First-principles data

At the r²SCAN+U level, rhombohedral GaCrF<sub>6</sub> (R-3) shows a nearest neighbours (Ga–F) of 1.89 Å and a nearest neighbours (Cr–F) of 1.91 Å. According to r²SCAN+rVV10, β-MgCl<sub>2</sub> (P-3m1) has a nearest neighbours (Mg–Cl) of 2.50 Å.